Computed values

BaPd2As2 [P4/mmm] by phonons alone in r²SCAN, at 300 K → mean free path of electrons at 300 K in r2SCAN 8.9 nm
Sc5Si3 [P63/mcm] by phonons alone in r²SCAN, at 300 K → mean free path of electrons at 300 K in r2SCAN 3.6 nm
Cs2PdAg2 [Immm] by phonons alone in r²SCAN, at 300 K → mean free path of electrons at 300 K in r2SCAN 10.6 nm
NaAuGe [Imm2] by phonons alone in r²SCAN, at 300 K → mean free path of electrons at 300 K in r2SCAN 10.8 nm
Hf3Cu4Ga4 [Immm] by phonons alone in r²SCAN, at 300 K → mean free path of electrons at 300 K in r2SCAN 8.7 nm
V4C3 [Cmmm] by phonons alone in r²SCAN, at 300 K → mean free path of electrons at 300 K in r2SCAN 4.0 nm
Y3As2Te [C2/m] by phonons alone in r²SCAN, at 300 K → mean free path of electrons at 300 K in r2SCAN 11.4 nm
Tb3Cu4Sn2Ge2 [Immm] by phonons alone in r²SCAN, at 300 K → mean free path of electrons at 300 K in r2SCAN 16.6 nm
anti-CdI2-type dititanium oxide by phonons alone in r²SCAN, at 300 K → mean free path of electrons at 300 K in r2SCAN 8.4 nm
Ti2PtN [Cmcm] by phonons alone in r²SCAN, at 300 K → mean free path of electrons at 300 K in r2SCAN 5.3 nm
Ho4Ir7Ge6 [Im-3m] by phonons alone in r²SCAN, at 300 K → mean free path of electrons at 300 K in r2SCAN 7.9 nm
La4P2Br3 [P-3m1] by phonons alone in r²SCAN, at 300 K → mean free path of electrons at 300 K in r2SCAN 5.4 nm
YAu [Cmcm] by phonons alone in r²SCAN, at 300 K → mean free path of electrons at 300 K in r2SCAN 6.0 nm
La5Au2 [C2/c] by phonons alone in r²SCAN, at 300 K → mean free path of electrons at 300 K in r2SCAN 1.3 nm
MgPd2 [Pnma] by phonons alone in r²SCAN, at 300 K → mean free path of electrons at 300 K in r2SCAN 39.0 nm
Tb3CuGa3 [C2/m] by phonons alone in r²SCAN, at 300 K → mean free path of electrons at 300 K in r2SCAN 4.4 nm
Zr6CoAs2 [P-62m] by phonons alone in r²SCAN, at 300 K → mean free path of electrons at 300 K in r2SCAN 2.9 nm
LaTc2Si2 [Imma] by phonons alone in r²SCAN, at 300 K → mean free path of electrons at 300 K in r2SCAN 6.6 nm
Lu3SeS2 [P-3m1] by phonons alone in r²SCAN, at 300 K → mean free path of electrons at 300 K in r2SCAN 2.7 nm
SrZn5 [Pnma] by phonons alone in r²SCAN, at 300 K → mean free path of electrons at 300 K in r2SCAN 6.1 nm
TbNiIn2 [Cmcm] by phonons alone in r²SCAN, at 300 K → mean free path of electrons at 300 K in r2SCAN 8.4 nm
CaAu3In3 [Pmmn] by phonons alone in r²SCAN, at 300 K → mean free path of electrons at 300 K in r2SCAN 8.4 nm
Na2Au3Sn5 [Cmc21] by phonons alone in r²SCAN, at 300 K → mean free path of electrons at 300 K in r2SCAN 7.5 nm
LaPd4Te2 [P42/mnm] by phonons alone in r²SCAN, at 300 K → mean free path of electrons at 300 K in r2SCAN 3.7 nm
La2PdAl4Ge2 [I4/mmm] by phonons alone in r²SCAN, at 300 K → mean free path of electrons at 300 K in r2SCAN 4.4 nm
Hf2PbC [P63/mmc] by phonons alone in r²SCAN, at 300 K → mean free path of electrons at 300 K in r2SCAN 8.3 nm
Li4Sn3 [Immm] by phonons alone in r²SCAN, at 300 K → mean free path of electrons at 300 K in r2SCAN 9.4 nm
Sr2AgAl3 [Cm] by phonons alone in r²SCAN, at 300 K → mean free path of electrons at 300 K in r2SCAN 5.1 nm
AlB [R-3m] by phonons alone in r²SCAN, at 300 K → mean free path of electrons at 300 K in r2SCAN 20.1 nm
ordered PmMg1.5Hg1.5 [R3m] by phonons alone in r²SCAN, at 300 K → mean free path of electrons at 300 K in r2SCAN 7.8 nm
ZrTaN [P4/nmm] by phonons alone in r²SCAN, at 300 K → mean free path of electrons at 300 K in r2SCAN 6.6 nm
ScZnGe [P63/mmc] by phonons alone in r²SCAN, at 300 K → mean free path of electrons at 300 K in r2SCAN 13.2 nm